First-principles data

| Compound | Symmetry | Theory | Remark | Result |
|---|---|---|---|---|
| AuLa$_3$C | #11 | r2SCAN | - | plasma frequency 2.33 eV; rms Fermi velocity 2.52 ×10⁵ m/s; resistivity times mean free path 24.7 ×10⁻¹⁶ Ω m²; lowest plasma frequency 2.20 eV; highest plasma frequency 2.51 eV; resistivity times mean free path along best axis 22.1 ×10⁻¹⁶ Ω m² |
| Ca8Rh2Au3 | Cmmm | r2SCAN | - | unscreened plasma energy of free electrons 2.71 eV; least unscreened plasma energy over polarisations 2.35 eV; lowest plasmon 10.59 eV; plasmonic quality −ε1/ε2 at 633 nm 0.63; sunlight absorbed by an opaque piece 39 %; daylight through a 10 nm film 39 % |
| Nd2O2(O2) | C2/m | r2SCAN | 4f levels left out | energy above hull 0.0 meV/atom; density 6.69 g/cm³ |
| AlPd$_3$Ca$_3$ | #63 | r2SCAN | - | reflectance (450 nm) 47 %; reflectance (550 nm) 50 %; reflectance (633 nm) 67 %; reflectance (650 nm) 70 % |
| In$_2$ScF$_5$ | #15 | r2SCAN | - | electron effective mass 0.55 m_e |
| Ni$_2$Y$_3$La$_2$ | #12 | r2SCAN | - | plasma frequency 2.56 eV; rms Fermi velocity 2.74 ×10⁵ m/s; resistivity times mean free path 21.9 ×10⁻¹⁶ Ω m²; lowest plasma frequency 2.27 eV; highest plasma frequency 2.70 eV; resistivity times mean free path along best axis 20.1 ×10⁻¹⁶ Ω m² |
| V$_4$ZnS$_8$ | #216 | r2SCAN | - | electron effective mass 0.78 m_e |
| Cs2CN2 | Immm | r²SCAN+rVV10 | - | electron density of states mass 0.59 m_e; effective density of conduction states at 300 K 1.1e+19 per cm³; distance to the next conduction band 1.36 eV; hole mass 1.9 m_e; hole density of states mass 1.9 m_e; effective density of valence states at 300 K 6.8e+19 per cm³ |